First-principles data

According to r²SCAN, an O vacancy with added 2 H near the interface of orthorhombic Hf0.5Zr0.5O2(100) on amorphous SiO2 (5.7 Å into the amorphous SiO2 from interface 1) (remark: one site in one model; shallow levels aren't counted; includes a wider rearrangement of the stack) has a most stable charge state for E_F at the valence band maximum of orthorhombic Hf0.5Zr0.5O2 of 2 e and a stable charge state (E_F at CBM of orthorhombic Hf0.5Zr0.5O2) of 0.00 e.
According to HISS, an O vacancy near the o-Hf0.5Zr0.5O2(100)/a-Al2O3 interface (0.7 Å into the a-Al2O3 from interface 1) (remark: one site in one model; shallow levels aren't counted; a lower structure may be missing) has a most stable charge state for E_F at the valence band maximum of orthorhombic Hf0.5Zr0.5O2 of 2 e and a stable charge state (E_F at CBM of orthorhombic Hf0.5Zr0.5O2) of 0.00 e.